Bi8 Te3 (C2/m), point defect In_{Bi} (site 4 of 4), sublattice concentration 1/24 | r2SCAN+rVV10 | lattice constant a 7.741 Å | lattice constant b 4.451 Å | lattice constant c 22.35 Å | mean distance from the doped site to its 3 nearest neighbours 2.953 Å | change in volume per atom -0.415 %
Sc8P3Te3S (R-3m) | rev-vdW-DF2 | density of states within about 0.4 eV of the Fermi level 0.539 states/eV per atom
Ta6C5 (C2/m) | SOGGA | calculated band gap 0.00 eV
Co1 H6 Li1 Na2 (Fm-3m) | SOGGA (remark: doubtful: it includes the strain energy of another functional's geometry) | energy of formation -0.29 eV/atom
Li2 Ni1 O2, (0001) film, ≈10-Å-thick layer | AM05 | calculated band gap 1.02 eV
Ag1 Ga2 Pd6 (Fmmm) | r2SCAN | volume 14.9 Å³/atom
Mo6 Ti1(100) surface (Fmmm), t_film = 7.8 Å | PBEsol | work function 4.01 eV
ordered Mg0.5Cd0.25Zn0.25O (P4/mmm), point defect V_{Zn}^{×}, 32 atoms per supercell | r2SCAN (remark: doubtful: the moment doesn't fit the electron count, so bands are partly filled on this k-mesh) | net spin moment of the cell 1.756 μB | largest spin moment on one atom 0.179 μB
Al2S3 (I41md), neutral S vacancy (2-fold site), 40-atom cell | HSE06 | mean outward shift of the defect site's first shell of neighbours -0.308 Å | largest shift of a host atom 0.350 Å
In1 Mn1 V6 (Pm-3) | r2SCAN+rVV10 | density of states within about 0.4 eV of the Fermi level 0.924 states/eV per atom
Ag2 Au8 Cr1(001) surface (P-1), t_film = 7.6 Å | r2SCAN (remark: not the ground state) | density of states within about 0.2 eV of the Fermi level 0.326 states/eV per atom | spin polarisation near the Fermi level 5.17 % | largest spin moment on one atom 3.974 μB
Mg1 Pb2 S2 Se1 (I4/mmm), point defect P_{Se}, sublattice concentration 1/5 | PBEsol+D3(BJ) | calculated widest gap near the Fermi level 0.880 eV | calculated gap between filled and empty levels 0.000 eV
Ca1 Pb2 Sn1 Te4 (P2/m), point defect Sn_{Te}^{×} (next to 1 Ca, 3 Pb and 2 Sn), 32-atom cell, chemical potentials of the pure elements | PBEsol (remark: doubtful) | defect formation energy 2.04 eV
Al1 W1(110) surface (Fd-3m), t_film = 8.8 Å | LDA (remark: doubtful: it includes the strain energy of another functional's geometry) | surface energy 2.58 J/m2
TiPtAuCu (I-4m2), neutral Cu-on-Ti antisite, 32-atom cell | r2SCAN | density of states within about 0.4 eV of the Fermi level 0.521 states/eV per atom
As2 K2 O1 Sc2 (I4/mmm), point defect Ba_{K}, sublattice concentration 1/10 | PBEsol | density of states within about 0.4 eV of the Fermi level 0.108 states/eV per atom
ordered CoGa0.75Al0.25(110) surface (P4/mmm), t_film = 6.0 Å | HSE06 | work function 4.70 eV
Sn3 Y5 (P6_3/mcm), point defect Lu_{Y} (15-fold site), sublattice concentration 1/20 | r2SCAN | density of states within about 0.4 eV of the Fermi level 0.575 states/eV per atom
Cd1 Na2 O4 Ti1(100) surface (I-4), t_film = 10.2 Å | r2SCAN | ionization energy 6.20 eV
ilmenite-type sodium manganese trichloride | LDA | energy of formation -1.41 eV/atom; vs experiment: formation enthalpy -214.5 kcal/mol (298 K, solution calorimetry)
Co1 Mo2 Ni1(100) surface (I4/mmm), t_film = 3.7 Å | SCAN+rVV10 (remark: doubtful) | work function 4.31 eV
Hf2Si, (100) film, about 10 Å thick | PBEsol | lattice constant a 5.143 Å | lattice constant b 6.511 Å | mean distance to the nearest neighbour 2.678 Å | height between the outermost atoms 8.240 Å
Al3 Y4 Zn1(110) surface (P4/mmm), t_film = 10.0 Å | r2SCAN | surface energy 1.13 J/m2
delafossite CuInO2 (R-3m), Ti substituting for Cu, 1 in 7 | PBEsol+DMFT | largest lasting moment of a d shell in the paramagnet 1.120 μB | largest instantaneous moment of a d shell 1.484 μB